DFT results

DFT-r2SCAN run on Y10RuAl3 (P63/mmc) finished: mean interband ε2 from 800 to 2500 nm = 36